{"formula": "free-standing (111) slab of nonpolar orthorhombic (Pbcn) ZrO2 with 3 cation layers", "case": "hkl relative to a 5.0 Å × 5.6 Å × 5.2 Å cell, unpassivated", "xc": "r²SCAN+rVV10", "remark": "not checked against measurements; the Pbcn crystal isn't quite a minimum; it may have no barrier to the lower form; only metastable", "separation of cation layers 1 and 2 (layer 1 at the face with the higher vacuum level) [angstrom]": 3.045, "separation of cation layers 2 and 3 (layer 1 at the face with the higher vacuum level) [angstrom]": 3.224}